Relaxed structures from a DFT study of Cl on C's site next to Ga on Si's site in SiC (P63mc); 4H polytype

They can include metastable forms, forms that only their symmetry keeps from distorting, and reference structures, such as a clean host or a free molecule. Many lattices were held, and may come from another functional. Learned potentials proposed many of the starting structures, and made any amorphous part.

A supercell with the defect (47 C, 1 Cl, 1 Ga and 47 Si atoms, charge -2), relaxed in r2SCAN:
96
Lattice="9.2337 5.3311 0 -9.2337 5.3311 0 0 5.3311 10.0772" pbc="T T T"
Si -0.003 0.007 0.002
Si -1.539 2.729 0.006
Si -6.14 5.335 0.008
Si 3.067 5.336 0
Si 6.155 5.342 0.005
Si -4.614 7.994 0
Si 1.538 7.994 0.004
Si -1.535 4.448 1.807
C -1.537 2.599 1.901
C 1.539 2.668 1.882
C -6.159 5.335 1.897
C 3.094 5.336 1.883
C 6.154 5.329 1.889
C -3.143 5.367 1.888
C 0.072 5.37 1.896
C -4.623 8.004 1.894
C -1.546 7.988 1.872
C 1.552 8.007 1.887
C 4.618 8.005 1.889
C 0.001 10.658 1.891
Si 0.003 1.772 2.525
Si 1.565 4.446 2.52
Si 4.624 4.447 2.523
Si -4.622 4.454 2.52
Si -6.158 7.11 2.523
Si -3.088 7.108 2.511
Si 0.012 7.125 2.516
Si 3.079 7.108 2.518
Si 6.157 7.103 2.527
Si -1.54 9.766 2.514
Si 1.537 9.778 2.523
Cl -1.616 4.399 4.398
C 1.659 4.381 4.379
C -6.149 7.095 4.416
C -3.089 7.132 4.417
C 3.078 7.106 4.413
C 6.089 7.094 4.393
C 0.003 7.233 4.374
C -1.546 9.748 4.392
C -4.583 9.772 4.417
C 1.536 9.788 4.417
C 4.582 9.769 4.426
C 0.064 12.429 4.395
Si 3.125 5.324 5.034
Si -7.679 7.992 5.042
Si -4.637 8.019 5.035
Si -1.531 8.011 5.039
Si 1.547 8.031 5.026
Si 4.609 7.987 5.05
Si 3.04 10.673 5.048
Si -3.321 5.47 5.142
Si -3.027 10.668 5.077
Si -0.044 10.667 5.074
Ga 0.273 5.485 5.155
Si 7.691 7.345 5.285
C -4.634 7.991 6.916
C -1.542 7.996 6.927
C 1.552 7.988 6.914
C 4.618 7.995 6.933
C -6.159 10.663 6.927
C 3.073 10.662 6.933
C 1.532 13.329 6.934
C -3.117 10.629 6.955
C 0.037 10.63 6.955
C 6.136 10.678 6.955
C -1.537 13.373 6.989
C 0.008 5.344 7.067
Si -1.541 11.532 7.483
Si -1.535 6.229 7.59
Si 1.553 6.227 7.597
Si -6.162 8.894 7.562
Si -3.103 8.873 7.56
Si 0.021 8.874 7.559
Si 3.073 8.887 7.562
Si 6.154 8.892 7.572
Si -4.623 11.539 7.573
Si 1.534 11.545 7.575
Si 4.588 11.566 7.578
Si -0.001 14.231 7.591
C -3.112 8.86 9.424
C 0.035 8.857 9.422
C -1.539 11.579 9.399
C -1.553 6.232 9.465
C 1.556 6.225 9.48
C -6.162 8.894 9.454
C 3.081 8.891 9.455
C 6.147 8.897 9.459
C -4.61 11.555 9.452
C 1.534 11.556 9.455
C 4.605 11.557 9.461
C 0.004 14.215 9.478
Si -4.625 8.004 10.071
Si 1.546 7.998 10.075
Si -3.017 10.634 10.064
Si -0.058 10.631 10.07
Si -1.542 13.318 10.054

A supercell with the defect (47 C, 1 Cl, 1 Ga and 47 Si atoms, charge -2), relaxed in HSE06:
96
Lattice="9.2337 5.3311 0 -9.2337 5.3311 0 0 5.3311 10.0772" pbc="T T T"
Si -0.003 0.008 0.001
Si -1.539 2.726 0.005
Si -6.139 5.336 0.007
Si 3.067 5.336 -0.001
Si 6.155 5.342 0.005
Si -4.614 7.994 0
Si 1.538 7.994 0.003
Si -1.535 4.448 1.806
C -1.537 2.598 1.901
C 1.54 2.668 1.883
C -6.159 5.335 1.897
C 3.095 5.336 1.883
C 6.153 5.329 1.889
C -3.144 5.367 1.887
C 0.073 5.37 1.894
C -4.623 8.004 1.894
C -1.546 7.988 1.873
C 1.553 8.008 1.887
C 4.618 8.004 1.89
C 0.002 10.658 1.89
Si 0.003 1.771 2.525
Si 1.565 4.445 2.519
Si 4.624 4.447 2.523
Si -4.622 4.454 2.52
Si -6.158 7.11 2.523
Si -3.088 7.108 2.511
Si 0.012 7.126 2.515
Si 3.079 7.108 2.519
Si 6.156 7.102 2.527
Si -1.54 9.767 2.514
Si 1.537 9.778 2.523
Cl -1.622 4.398 4.398
C 1.659 4.381 4.379
C -6.148 7.094 4.416
C -3.09 7.133 4.418
C 3.077 7.105 4.414
C 6.089 7.092 4.394
C 0.003 7.233 4.374
C -4.584 9.771 4.417
C -1.546 9.75 4.392
C 1.536 9.788 4.416
C 4.581 9.769 4.427
C 0.065 12.427 4.396
Si 3.126 5.323 5.033
Si -7.678 7.991 5.041
Si -4.637 8.02 5.034
Si -1.532 8.013 5.038
Si 1.547 8.031 5.025
Si 4.609 7.986 5.05
Si 3.039 10.672 5.047
Si -3.321 5.47 5.142
Si -3.029 10.667 5.077
Si -0.042 10.666 5.073
Ga 0.273 5.485 5.155
Si 7.691 7.343 5.287
C -4.634 7.99 6.916
C -1.541 7.997 6.927
C 1.552 7.987 6.914
C 4.618 7.996 6.934
C -6.159 10.664 6.927
C 3.074 10.662 6.933
C 1.533 13.33 6.934
C -3.117 10.63 6.955
C 0.037 10.631 6.955
C 6.135 10.679 6.956
C -1.537 13.372 6.991
C 0.008 5.344 7.068
Si -1.541 11.532 7.487
Si -1.536 6.229 7.59
Si 1.553 6.228 7.598
Si -6.161 8.894 7.562
Si -3.102 8.873 7.56
Si 0.021 8.874 7.559
Si 3.073 8.887 7.562
Si 6.153 8.891 7.572
Si -4.623 11.539 7.573
Si 1.534 11.546 7.575
Si 4.588 11.567 7.579
Si 0 14.23 7.592
C -3.112 8.86 9.425
C 0.034 8.858 9.423
C -1.539 11.578 9.401
C -1.553 6.232 9.465
C 1.556 6.226 9.481
C -6.161 8.895 9.454
C 3.081 8.891 9.454
C 6.147 8.897 9.459
C -4.611 11.555 9.451
C 1.535 11.557 9.453
C 4.605 11.557 9.462
C 0.004 14.215 9.479
Si -4.625 8.004 10.072
Si 1.546 7.999 10.075
Si -3.02 10.635 10.062
Si -0.055 10.633 10.068
Si -1.542 13.318 10.054

A supercell with the defect (47 C, 1 Cl, 1 Ga and 47 Si atoms, charge -2), relaxed in PBEsol:
96
Lattice="9.2337 5.3311 0 -9.2337 5.3311 0 0 5.3311 10.0772" pbc="T T T"
Si -0.002 0.007 0
Si -1.539 2.712 0.001
Si -6.142 5.335 0.007
Si 6.152 5.339 0.004
Si -4.616 7.996 0.001
Si 1.54 7.998 0.003
Si -1.536 4.45 1.839
C -1.537 2.601 1.899
C 1.538 2.668 1.884
C -6.158 5.335 1.896
C 3.093 5.336 1.881
C 6.153 5.329 1.89
C -3.142 5.368 1.887
C 0.071 5.37 1.89
C -4.625 8.003 1.893
C -1.546 7.991 1.875
C 1.553 8.006 1.887
C 4.618 8.003 1.89
C 0.002 10.657 1.89
Si 0.005 1.767 2.523
Si 1.566 4.445 2.518
Si 4.621 4.445 2.518
Si -4.623 4.453 2.52
Si -6.158 7.108 2.524
Si -3.089 7.111 2.512
Si 0.013 7.127 2.516
Si 3.078 7.105 2.518
Si 6.155 7.099 2.525
Si -1.539 9.771 2.516
Si 1.539 9.777 2.518
Cl -1.613 4.38 4.394
C 1.653 4.379 4.378
C -6.15 7.092 4.414
C -3.083 7.138 4.413
C 3.078 7.102 4.413
C 6.091 7.086 4.397
C 0 7.228 4.373
C -4.588 9.766 4.414
C -1.545 9.76 4.4
C 1.542 9.782 4.414
C 4.582 9.759 4.422
C 0.063 12.42 4.4
Si 3.12 5.324 5.035
Si -7.676 7.989 5.044
Si -4.637 8.01 5.036
Si -1.532 8.013 5.042
Si 1.549 8.023 5.027
Si 3.047 10.672 5.05
Si 4.607 7.984 5.052
Si -3.048 10.656 5.068
Si -0.021 10.655 5.064
Si -3.346 5.484 5.152
Ga 0.281 5.491 5.159
Si 7.691 7.394 5.264
C -4.63 7.994 6.916
C -1.542 7.996 6.93
C 1.55 7.99 6.914
C 4.617 7.997 6.935
C -3.105 10.638 6.947
C 0.028 10.639 6.948
C -6.157 10.664 6.925
C 3.073 10.661 6.933
C 1.535 13.331 6.934
C 6.141 10.672 6.96
C -1.536 13.359 6.989
C 0.007 5.341 7.063
Si -1.54 11.532 7.513
Si -1.537 6.223 7.587
Si 1.553 6.228 7.592
Si -6.157 8.897 7.562
Si -3.1 8.877 7.561
Si 0.019 8.878 7.559
Si 3.07 8.889 7.563
Si 6.154 8.892 7.573
Si -4.623 11.54 7.567
Si 1.535 11.548 7.569
Si 4.59 11.566 7.571
Si 0.002 14.23 7.592
C -3.106 8.866 9.432
C 0.028 8.864 9.427
C -4.613 11.557 9.449
C -1.539 11.573 9.416
C -1.554 6.23 9.465
C 1.554 6.228 9.478
C -6.161 8.896 9.453
C 3.079 8.892 9.455
C 6.146 8.895 9.459
C 1.535 11.56 9.451
C 4.606 11.56 9.458
C 0.002 14.214 9.478
Si -4.625 8.005 10.071
Si 1.544 8 10.076
Si -3.038 10.643 10.063
Si -0.038 10.64 10.067
Si 3.07 10.667 10.075
Si -1.543 13.322 10.06

A supercell with the defect (47 C, 1 Cl, 1 Ga and 47 Si atoms, charge -2), relaxed in RPBE:
96
Lattice="9.2337 5.3311 0 -9.2337 5.3311 0 0 5.3311 10.0772" pbc="T T T"
Si -0.002 0.007 0
Si -1.539 2.719 0.004
Si -6.141 5.335 0.007
Si 6.153 5.341 0.004
Si -4.615 7.995 0.001
Si 1.54 7.996 0.003
Si -1.535 4.45 1.825
C -1.537 2.599 1.901
C 1.538 2.667 1.883
C -6.159 5.335 1.896
C 3.094 5.336 1.881
C 6.153 5.329 1.889
C -3.144 5.368 1.889
C 0.072 5.37 1.895
C -4.624 8.004 1.893
C -1.546 7.99 1.873
C 1.553 8.007 1.887
C 4.618 8.003 1.89
C 0.002 10.657 1.89
Si 0.005 1.768 2.523
Si 1.567 4.444 2.518
Si 4.622 4.446 2.52
Si -4.624 4.453 2.52
Si -6.158 7.108 2.523
Si -3.088 7.111 2.512
Si 0.012 7.128 2.514
Si 3.078 7.106 2.518
Si 6.155 7.1 2.525
Si -1.539 9.77 2.514
Si 1.538 9.778 2.52
Cl -1.621 4.381 4.389
C 1.66 4.376 4.376
C -6.149 7.092 4.414
C -3.084 7.137 4.413
C 3.077 7.103 4.412
C 6.088 7.09 4.394
C -0.001 7.236 4.371
C -4.584 9.768 4.415
C -1.546 9.757 4.396
C 1.539 9.786 4.415
C 4.58 9.761 4.423
C 0.064 12.425 4.397
Si 3.124 5.323 5.034
Si -7.676 7.989 5.044
Si -4.637 8.013 5.035
Si -1.532 8.014 5.041
Si 1.548 8.028 5.025
Si 3.045 10.673 5.049
Si -3.34 5.48 5.149
Si 4.606 7.985 5.052
Si -3.041 10.661 5.071
Si -0.029 10.66 5.067
Ga 0.281 5.49 5.158
Si 7.69 7.372 5.273
C -4.632 7.993 6.916
C -1.542 7.996 6.929
C 1.55 7.989 6.914
C 4.618 7.996 6.935
C -6.158 10.664 6.926
C 3.073 10.661 6.933
C 1.534 13.33 6.935
C -3.11 10.635 6.951
C 0.032 10.636 6.951
C 6.14 10.674 6.96
C -1.536 13.367 6.989
C 0.006 5.342 7.071
Si -1.541 11.533 7.501
Si -1.537 6.226 7.59
Si 1.554 6.228 7.595
Si -6.159 8.896 7.562
Si -3.101 8.875 7.561
Si 0.02 8.876 7.559
Si 3.071 8.888 7.563
Si 6.153 8.892 7.574
Si -4.623 11.539 7.57
Si 1.535 11.547 7.573
Si 4.589 11.566 7.573
Si 0.001 14.23 7.594
C -3.109 8.863 9.429
C 0.031 8.861 9.425
C -1.539 11.576 9.408
C -1.554 6.232 9.467
C 1.555 6.227 9.479
C -6.161 8.896 9.453
C 3.08 8.892 9.455
C 6.146 8.896 9.459
C -4.611 11.556 9.451
C 1.534 11.558 9.454
C 4.605 11.559 9.458
C 0.003 14.214 9.48
Si -4.626 8.004 10.071
Si 1.545 8 10.075
Si -3.03 10.64 10.063
Si -0.046 10.636 10.068
Si 3.069 10.667 10.075
Si -1.543 13.32 10.057
